DFT results

Calculations on the Au_{Co} defect in cubic Laves phase TiCo₂ (1 in 16) with vdW-DF2 (remark: doubtful: it includes the strain energy of another functional's geometry) yield a substitutional energy of 1.4 eV.

With GGA-PBEsol, we obtain for LiCd2ScTe4 (Fmm2) a mean atomic volume of 33 Å³ per atom.

With r²SCAN, we obtain for the (110) surface of HfAuAg (P4/mmm) (5.0 Å film) a surface energy γ of 1.2 J/m².

With HSE, we obtain for Ru substituting for Sn in Cd2SnO4 (Pbam) (1 in 4) (remark: doubtful: differences from other cells or methods may come from unequal k-meshes, smearings or other settings) a maximum spin magnetic moment on a single atom of 1.345 Bohr magnetons.

With GGA-PBEsol, we obtain for a neutral N vacancy in Al4NP3 (Amm2) (32-atom cell, from the pure elements) a formation energy of 3.2 eV.

Calculations on the (11-20) rhombohedral ordered In₀.₇₅Ga₀.₂₅Te surface (R-3m) (4.3 Å film) with HSE yield a calculated bandgap of 1.1 eV.

With PET-OMat-S (machine-learned potential), we obtain for the neutral Va_{La} defect (site 3 of 5) in tetragonal La₁₂Y₃In (P4/mmm) (32-atom cell, from the pure elements) a formation energy of 1.6 eV.

Calculations on tetragonal SnHg₃Se₄ (I-42m) with r²SCAN yield a formation energy of -0.2 eV per atom.

Calculations on Sr substituting for Ba (site 1 of 2) in BaBr2 (P31m) (1 in 9) with HSE yield a calculated largest energy gap near the Fermi level of 4.917 eV and a calculated energy gap between occupied and unoccupied states of 4.917 eV.

Calculations on the (100) tetragonal SrCuZnGe₂ surface (P4/nmm) (6.4 Å film) with GGA-PBEsol yield a surface energy γ of 0.9 J/m².

With GGA-PBEsol, we obtain for BaSrUNiO6 (F-43m) (remark: doubtful) a net magnetization of 0.2 Bohr magnetons per atom.

With HISS, we obtain for the (010) monoclinic WIrRh surface (P2₁/m) (10.8 Å film) a calculated bandgap of 0.0 eV.

With GGA-PBEsol, we obtain for the (001) monoclinic Ni₃In₄ surface (C2/m) (14.7 Å film) a calculated bandgap of 0.0 eV.

Calculations on Ge substituting for C in Al4CO4 (Cmc21) (1 in 6) with r2SCAN+rVV10 yield a substitutional energy of 3.0 eV.

Calculations on tetragonal La₅Ag₃ (P4/mmm) with HSE (remark: doubtful: it includes the strain energy of another functional's geometry) yield a formation energy of -0.2 eV per atom.

Calculations on a (11-20) film of YHf2N3 (about 10 Å thick (on the ordered crystal's own axes), with Sc for the outermost Y) with GGA-PBEsol yield a mean nearest-neighbour distance of 2.184 Å, a vertical height h between the lowest and highest atoms of 7.928 Å and a substituent–host nearest-neighbor distance in the film of 2.213 Å.